Computed values

The As(Se) defect (next to 2 Nb and 1 W) in a sheet of WNbS2Se2 (doped with 8.33% arsenic, biaxially strained in-plane by +1.6%) was studied in PBE, where its vertical height h between the lowest and highest atoms equals 3.443 Å, its average distance from the impurity site to the 3 nearest atoms equals 2.632 Å and its areal strain based on area per atom equals 0.000 %.

The O(i)⁰ defect in IrRhO4 [#65] (supercell of 24 atoms) was studied in PBEsol, where its largest displacement of a host atom equals 0.672 Å.

Within r2SCAN+D4, MgCd2Zn3O6 [C2] is found to have a theoretical electronic band gap of 0.95 eV.

Ga2InAsSb2(11-20) surface [#156] (6.6 Å thick) was studied in SevenNet-l3i5 (machine-learned potential), where its surface energy σ equals 0.35 J m-2.